Calculations on BaMn₉Sn₄ [I4/mcm] with GGA-PBE yield a theoretical gap between filled and empty bands at the mesh's k-points, which can be wider than the band gap (0 if under 0.1 eV) of 0.00 eV.
Calculations on Li₅Co₉As₇ [P6̄] with GGA-PBE yield a theoretical gap between filled and empty bands at the mesh's k-points, which can be wider than the band gap (0 if under 0.1 eV) of 0.00 eV.
Calculations on Mn₂RuO₄ [Cmce] with PBE+U yield a theoretical gap between filled and empty bands at the mesh's k-points, which can be wider than the band gap (0 if under 0.1 eV) of 0.00 eV.
With PBE+U, we obtain for EuPt₂As₂ [P4/nmm] a theoretical gap between filled and empty bands at the mesh's k-points, which can be wider than the band gap (0 if under 0.1 eV) of 0.00 eV.
Calculations on Ba₂NiAl₃O₈ [P2₁] with PBE+U yield a theoretical gap between filled and empty bands at the mesh's k-points, which can be wider than the band gap (0 if under 0.1 eV) of 2.14 eV.
With r²SCAN, we obtain for RbK₂Co₂O₄ [F222] a theoretical gap between filled and empty bands at the mesh's k-points, which can be wider than the band gap (0 if under 0.1 eV) of 0.26 eV.
Calculations on Ca₃PtVO₆ [R3̄c] with r²SCAN yield a theoretical gap between filled and empty bands at the mesh's k-points, which can be wider than the band gap (0 if under 0.1 eV) of 0.88 eV.
Calculations on RbK₇Mn₂O₆ [C2/m] with PBE+U yield a theoretical gap between filled and empty bands at the mesh's k-points, which can be wider than the band gap (0 if under 0.1 eV) of 0.29 eV.